Q: What does GGA-PBEsol give for Ta2Al3C4 (space group P63/mmc) (-1% biaxial strain in the (11-20) plane)?
A: The DOS within ~0.4 eV of EF is 0.138 states/eV per atom, the E(ε) − E(0) is 3.060 meV atom⁻¹ and the mean in-plane stress (negative in compression) is -4.276 GPa.

Q: What does GGA-PBE give for hexagonal LuFeO3 (space group P6_3cm) (-0.8% uniaxial strain parallel to [0001]) (remark: doubtful)?
A: The DOS within ~0.4 eV of EF is 0.518 states/eV per atom and the spin polarization near the Fermi level is -9.88 %.

Task: estimate the GGA-PBE result for ZrFeH2 (space group Cmmm) (at the lattice parameters of TiFeH2).
Answer: DOS within ~0.4 eV of EF 0.502 states/eV per atom and largest single-site spin moment (m_max) 0.875 Bohr magnetons

Q: What does r²SCAN give for Cu2NiS3 (space group P-6m2) (at the lattice parameters of Cu2NiSe3)?
A: The DOS within ~0.4 eV of EF is 0.488 states/eV per atom, the spin polarization near the Fermi level is -34.00 % and the largest single-site spin moment (m_max) is 1.213 Bohr magnetons.

Q: What does GGA-PBEsol give for SrMnTiSe4 (space group Imma)?
A: The DOS within ~0.4 eV of EF is 0.271 states/eV per atom, the spin polarization near the Fermi level is 50.88 % and the largest single-site spin moment (m_max) is 4.064 Bohr magnetons.

Q: What does revPBE give for TaNbVN3 (space group P3m1) (at 4 GPa)?
A: The DOS within ~0.4 eV of EF is 0.296 states/eV per atom.

Task: estimate the GGA-PBEsol result for V13Ni3 (space group P4/mmm).
Answer: DOS within ~0.4 eV of EF 1.220 states/eV per atom

Q: What does GGA-PBEsol give for WMo2TaSe8 (space group P-6m2) (remark: doubtful)?
A: The DOS within ~0.4 eV of EF is 0.201 states/eV per atom.

Task: estimate the GGA-PBE result for Nb2S3Se (space group Pm) (remark: doubtful).
Answer: DOS within ~0.4 eV of EF 0.671 states/eV per atom

Task: estimate the GGA-PBE result for Ta2NbCo9 (space group P4/mmm) (-0.75% uniaxial strain parallel to [110]).
Answer: DOS within ~0.4 eV of EF 1.070 states/eV per atom, E(ε) − E(0) 0.847 meV atom⁻¹ and uniaxial stress (tension positive) -2.871 GPa

Task: estimate the GGA-PBEsol result for Ti2SiGe3 (space group P3m1) (on the lattice of Sn2SiGe3).
Answer: DOS within ~0.4 eV of EF 0.644 states/eV per atom

Task: estimate the r²SCAN+rVV10 result for Ta5RuN6 (space group R3) (at 6 GPa).
Answer: DOS within ~0.4 eV of EF 0.355 states/eV per atom

Task: estimate the DFT-LDA result for NbSi3C2Ge2 (space group P3m1) (at the lattice parameters of PbSi3C2Ge2).
Answer: DOS within ~0.4 eV of EF 0.432 states/eV per atom

Q: What does GGA-PBE give for TaNb (space group P4/nmm) (P4/nmm order with 25% unlike pairs)?
A: The DOS within ~0.4 eV of EF is 1.363 states/eV per atom.

Q: What does optB88-vdW give for HfZrTi4N6 (space group C2/m) (+2.4% uniaxial strain parallel to [001])?
A: The DOS within ~0.4 eV of EF is 0.394 states/eV per atom.

Task: estimate the TPSS result for Ru7B3 (space group P63mc) (+2% biaxial strain in the (10-10) plane).
Answer: DOS within ~0.4 eV of EF 0.900 states/eV per atom

Task: estimate the GGA-PBE result for Cu8SbAs3 (space group Amm2).
Answer: DOS within ~0.4 eV of EF 0.331 states/eV per atom

Task: estimate the r²SCAN result for WTa5Cr2N8 (space group C2/m) (ferromagnetic order).
Answer: DOS within ~0.4 eV of EF 0.297 states/eV per atom, spin polarization near the Fermi level 1.92 % and largest single-site spin moment (m_max) 1.883 Bohr magnetons

Task: estimate the r²SCAN+rVV10 result for Mn3PtTe4 (space group C2/m) (spin polarization neglected).
Answer: DOS within ~0.4 eV of EF 0.944 states/eV per atom

Q: What does GGA-PBE give for InLiS (space group C2/m) (at 4 GPa)?
A: The DOS within ~0.4 eV of EF is 0.136 states/eV per atom.

Task: estimate the GGA-PBE result for Pt3As2Se2 (space group I2_13).
Answer: DOS within ~0.4 eV of EF 0.374 states/eV per atom

Task: estimate the GGA-PBE result for ZrTiGe2 (space group Pmma) ((001) biaxial strain, ε∥ = +2%, ε⊥ = 0).
Answer: DOS within ~0.4 eV of EF 0.604 states/eV per atom, E(ε) − E(0) 12.24 meV atom⁻¹ and mean in-plane stress (negative in compression) 5.635 GPa

Q: What does rev-vdW-DF2 give for W2Mo2Se3Te5 (space group Pm) (+1% uniaxial strain along [010])?
A: The DOS within ~0.4 eV of EF is 0.318 states/eV per atom, the E(ε) − E(0) is 0.962 meV atom⁻¹ and the uniaxial stress (tension positive) is 0.970 GPa.

Q: What does GGA-PBEsol give for TaNbCN (space group Cm) (-3.6% strain along the [010] axis, no transverse cell relaxation)?
A: The DOS within ~0.4 eV of EF is 0.368 states/eV per atom, the E(ε) − E(0) is 27.97 meV atom⁻¹ and the uniaxial stress (tension positive) is -24.00 GPa.

Task: estimate the GGA-PBEsol result for HfNb3O8 (space group Pmmm).
Answer: DOS within ~0.4 eV of EF 0.446 states/eV per atom

Q: What does vdW-DF give for AlB6P7 (space group Fmm2)?
A: The DOS within ~0.4 eV of EF is 0.067 states/eV per atom.

Q: What does r²SCAN give for Ti5Ga4 (space group P63/mcm) (-1.6% biaxial strain in the (0001) plane)?
A: The DOS within ~0.4 eV of EF is 0.962 states/eV per atom, the E(ε) − E(0) is 7.437 meV atom⁻¹ and the mean in-plane stress (negative in compression) is -4.958 GPa.

Q: What does GGA-PBE give for ZrWO2 (space group P-6) (pressure: 8 GPa)?
A: The DOS within ~0.4 eV of EF is 0.547 states/eV per atom.

Q: What does DFT-LDA give for TiV2NbO8 (space group Pmmm)?
A: The DOS within ~0.4 eV of EF is 0.518 states/eV per atom, the spin polarization near the Fermi level is 70.26 % and the largest single-site spin moment (m_max) is 1.213 Bohr magnetons.

Task: estimate the GGA-PBE result for FeCoNi2B4 (space group Pmm2) (Pmm2 order with 60% unlike pairs).
Answer: DOS within ~0.4 eV of EF 0.452 states/eV per atom, spin polarization near the Fermi level -5.12 % and largest single-site spin moment (m_max) 1.253 Bohr magnetons

Task: estimate the r²SCAN+SOC result for WTiS4 (space group Imma) (pressure: 5 GPa) (remark: doubtful: the average over energy may be far from the value at the Fermi level itself, and can even change the other way).
Answer: DOS within ~0.4 eV of EF 0.447 states/eV per atom

Task: estimate the PBE+D3(BJ) result for stage-2 LiC12 (+1.2% uniaxial strain parallel to [1-100]).
Answer: DOS within ~0.4 eV of EF 0.129 states/eV per atom, E(ε) − E(0) 3.582 meV atom⁻¹ and uniaxial stress (tension positive) 11.31 GPa